Computed values

## rutile SnO2 (P42/mnm), Si on Sn's site
HSE06 hybrid DFT results
lowest stable charge: 0.00 e

## ScAl<sub>7</sub>N<sub>8</sub> (scandium aluminum nitride) (Cm, #8), chlorine interstitial, atomically ordered alloy
DD-RSH-CAM results
remark: a lower state may be missing; this method missed its lab check
lowest stable charge: -1 e

## HZO (P-1, #2), tungsten dopant on a zirconium site, atomically ordered alloy
r2SCAN with HSE06 band edges results
remark: a charge may not be stable; the carriers may be the host's own
lowest stable charge: -2 e

## 2H-molybdenum ditelluride, ruthenium dopant on a molybdenum site
r2SCAN+rVV10 with HSE06 band edges results
remark: a lower state may be missing
lowest stable charge: -1 e

## In3AlAs4 (P-43m), interstitial Mo, an ordered alloy
HSE06 hybrid DFT results
remark: a lower state may be missing; a further charge may be stable; this method missed its lab check
lowest stable charge: 0.00 e

## indium gallium zinc oxide (R3m, #160), iridium dopant on an indium site
DD-RSH-CAM results
remark: a further charge may be stable
lowest stable charge: 0.00 e

## diamond cubic silicon, substitutional strontium atom
DD-RSH-CAM results
remark: a charge may not be stable
lowest stable charge: -2 e

## 2H-molybdenum diselenide (P6<sub>3</sub>/mmc, #194), ruthenium dopant on a molybdenum site
r2SCAN+rVV10 with HSE06 band edges results
lowest stable charge: -1 e

## monoclinic zirconium dioxide (P2<sub>1</sub>/c, #14), germanium dopant on a zirconium site
HSE06 hybrid DFT results
lowest stable charge: -2 e

## FeSi-type ruthenium monosilicide, molybdenum interstitial
DD-RSH-CAM results
remark: a lower state may be missing; a further charge may be stable; this method missed its lab check
lowest stable charge: 0.00 e

## GaAl7N8 (Cm), Zr on Al's site, an ordered alloy, on the 4b site with 4 N neighbours at a mean 1.89 Å
DD-RSH-CAM results
remark: a charge may not be stable; a lower state may be missing; a further charge may be stable; this method missed its lab check
lowest stable charge: -2 e

## alpha-arsenic selenide, gallium dopant on an arsenic site, Wyckoff position 4e, coordinated by 3 Se at 2.42 Å on average
DD-RSH-CAM results
remark: a further charge may be stable; a charge may not be stable; a lower state may be missing
lowest stable charge: -2 e

## hexagonal lanthana (P-3m1, #164), argon interstitial
r2SCAN with HSE06 band edges results
remark: the carriers may be the host's own; a lower state may be missing; a further charge may be stable
lowest stable charge: 0.00 e

## trigonal tellurium (P3<sub>1</sub>21, #152), phosphorus interstitial
r2SCAN+rVV10 with HSE06 band edges results
remark: a lower state may be missing; a further charge may be stable; this method missed its lab check
lowest stable charge: -1 e

## hawleyite (cadmium sulphide), silicon interstitial
DD-RSH-CAM results
remark: a lower state may be missing; a further charge may be stable; this method missed its lab check
lowest stable charge: 0.00 e

## fluorite calcium fluoride, nitrogen interstitial
HSE06 hybrid DFT results
remark: a lower state may be missing; the guest may have taken a host atom's site; a further charge may be stable; this method missed its lab check
lowest stable charge: -3 e

## wurtzite zinc(II) oxide (P6<sub>3</sub>mc, #186), phosphorus interstitial
r2SCAN with HSE06 band edges results
remark: a lower state may be missing; a further charge may be stable
lowest stable charge: 0.00 e

## 2H-WSe2 (P63/mmc), Sc on W's site
HSE06 hybrid DFT results
remark: a charge may not be stable; not checked against measurements
lowest stable charge: -3 e

## 3R-MoS2 (R3m), interstitial Ru
DD-RSH-CAM results
remark: a lower state may be missing; a charge may not be stable; this method missed its lab check
lowest stable charge: -2 e

## YAG (yttrium aluminum garnet), chlorine interstitial
DD-RSH-CAM results
remark: a lower state may be missing; a further charge may be stable; the guest may have taken a host atom's site; this method missed its lab check
lowest stable charge: -1 e

## β-Ga2O3 (C2/m), interstitial N
HSE06 hybrid DFT results
remark: a lower state may be missing; a further charge may be stable; a charge may not be stable; this method missed its lab check
lowest stable charge: -1 e

## wurtzite GaN (P63mc), As on N's site
r2SCAN with HSE06 band edges results
lowest stable charge: 0.00 e

## zincblende GeSi, copper dopant on a silicon site
DD-RSH-CAM results
remark: a charge may not be stable; a lower state may be missing; a further charge may be stable; this method missed its lab check
lowest stable charge: -2 e

## cubic yttria (Ia-3, #206), fluorine interstitial
DD-RSH-CAM results
remark: a lower state may be missing; a further charge may be stable; this method missed its lab check
lowest stable charge: -1 e